Computed values

* monoclinic Y2TaNbN4O2 (space group Pm): DFT-HSE06 D_calc 6.929 g/cm³, average distance from each atom to its closest neighbor 2.018 Å, cell parameter a 5.783 Å, lattice parameter b 3.641 Å, unit-cell edge length c 6.144 Å, β (conventional cell) 90.26 deg
* monoclinic In2Sn2O7 (space group C2/m): DFT-HSE06 D_calc 5.857 g/cm³, average distance from each atom to its closest neighbor 1.983 Å, cell parameter a 6.618 Å, lattice parameter b 9.347 Å, unit-cell edge length c 5.388 Å, β (conventional cell) 99.93 deg
* CoCu5Pd3 (space group Imm2): DFT-PBEsol D_calc 10.31 g/cm³, average distance from each atom to its closest neighbor 2.551 Å, cell parameter a 3.526 Å, lattice parameter b 8.042 Å, unit-cell edge length c 7.906 Å, mean Pd–neighbor distance (12 nearest neighbors) 2.610 Å
* Sc4V3FeO12 (space group P-1): DFT-r2SCAN D_calc 4.714 g/cm³, average distance from each atom to its closest neighbor 1.984 Å, cell parameter a 5.040 Å, lattice parameter b 5.405 Å, unit-cell edge length c 7.506 Å, mean V–neighbor distance (6 nearest neighbors) 1.993 Å
* monoclinic LaY3Te4O4 (space group C2): DFT-r2SCAN D_calc 6.295 g/cm³, average distance from each atom to its closest neighbor 2.473 Å, cell parameter a 6.192 Å, lattice parameter b 13.52 Å, unit-cell edge length c 6.177 Å, β (conventional cell) 90.39 deg
* orthorhombic La3Ag3Ga6AlIn2 (space group F222): DFT-r2SCAN D_calc 7.327 g/cm³, average distance from each atom to its closest neighbor 2.714 Å, cell parameter a 6.180 Å, lattice parameter b 11.19 Å, unit-cell edge length c 18.55 Å, mean Al–neighbor distance (4 nearest neighbors) 2.617 Å
* orthorhombic Ni4Pd2InSn (space group Amm2): DFT-r2SCAN D_calc 10.23 g/cm³, average distance from each atom to its closest neighbor 2.617 Å, cell parameter a 4.325 Å, lattice parameter b 5.472 Å, unit-cell edge length c 9.340 Å, mean Ni–neighbor distance (12 nearest neighbors) 2.686 Å
* Pd8TeSe (space group C2): DFT-r2SCAN D_calc 10.92 g/cm³, average distance from each atom to its closest neighbor 2.575 Å, cell parameter a 9.794 Å, lattice parameter b 4.914 Å, unit-cell edge length c 8.099 Å, β (conventional cell) 124.4 deg
* monoclinic In2AlGaSe4 (space group Pm): DFT-PBEsol D_calc 5.623 g/cm³, average distance from each atom to its closest neighbor 2.512 Å, cell parameter a 4.501 Å, lattice parameter b 3.959 Å, unit-cell edge length c 10.64 Å, β (conventional cell) 90.09 deg
* orthorhombic Ta5VN10 (space group Amm2): DFT-r2SCAN D_calc 9.119 g/cm³, average distance from each atom to its closest neighbor 1.980 Å, cell parameter a 10.13 Å, lattice parameter b 3.862 Å, unit-cell edge length c 10.20 Å, mean Ta–neighbor distance (6 nearest neighbors) 2.084 Å
* monoclinic Zn5In2Te4Se4 (space group C2): DFT-HSE06 D_calc 5.415 g/cm³, average distance from each atom to its closest neighbor 2.536 Å, cell parameter a 11.96 Å, lattice parameter b 11.83 Å, unit-cell edge length c 8.376 Å, β (conventional cell) 134.3 deg
* monoclinic Ga8Al2N4As3P3 (space group Pm): DFT-r2SCAN D_calc 4.750 g/cm³, average distance from each atom to its closest neighbor 2.122 Å, cell parameter a 6.328 Å, lattice parameter b 3.643 Å, unit-cell edge length c 15.09 Å, β (conventional cell) 98.10 deg
* monoclinic Ba2Cd2P2BrCl (space group Pm): rev-vdW-DF2 D_calc 4.668 g/cm³, average distance from each atom to its closest neighbor 2.860 Å, mean Cl–neighbor distance (3 nearest neighbors) 3.052 Å, mean Br–neighbor distance (3 nearest neighbors) 3.213 Å
* Fr2SbAs2 (space group C2/m): DFT-HSE06 D_calc 5.154 g/cm³, average distance from each atom to its closest neighbor 3.023 Å, cell parameter a 10.10 Å, lattice parameter b 11.04 Å, unit-cell edge length c 9.559 Å, β (conventional cell) 119.8 deg
* BiAs5Sb2Se4Te8 (space group Pm): HSE06+D3 D_calc 6.300 g/cm³, average distance from each atom to its closest neighbor 2.691 Å, cell parameter a 7.162 Å, lattice parameter b 4.018 Å, unit-cell edge length c 20.03 Å, β (conventional cell) 98.31 deg
* orthorhombic Tl2LiAgIBrCl2 (space group Pmm2): DFT-HSE06 D_calc 5.386 g/cm³, average distance from each atom to its closest neighbor 2.800 Å, cell parameter a 4.402 Å, lattice parameter b 5.489 Å, unit-cell edge length c 10.22 Å, mean nearest-neighbour distance of Br 2.746 Å